With a mean-field microkinetic model on RPBE//rev-vdW-DF2 (worse than guessing on published processes), we obtain for thermal ALD of CoSi2 on Co/Si-terminated CoSi2(110) using CpCo(CO)2 followed by SiH2Cl2 (doses: 10 Pa for 2 s then 100 Pa for 10 s, with 5 s purges) (remark: this model missed its lab check; the precursor already loosens a ligand as it lands; the model has no sink for the precursor's carbon, so any that stays limits growth; some by-products' volatility is assumed; saturation is unsure, as dense layers rebuild the surface; no growth of CoSi2, with solid C favoured; that may be false, as this functional puts deposition too far uphill) a net Co atom uptake per ALD cycle at 400 °C of 0.00 atoms/nm² and a net Si atom uptake per ALD cycle at 400 °C of 0.00 atoms/nm².
Calculations on thermal ALD of Co on Co(0001) from CoCp2, then O2, then NH3 (doses: 10 Pa for 2 s then 100 Pa for 10 s then 100 Pa for 10 s, with 5 s purges) with a mean-field microkinetic model on r²SCAN+rVV10//rev-vdW-DF2 (worse than guessing on published processes) (remark: this model missed its lab check; the model has no sink for the precursor's carbon, so any that stays limits growth; self-limited growth, with solid C favoured) yield a net Co atom uptake per ALD cycle at 200 °C of 1.1 atoms/nm².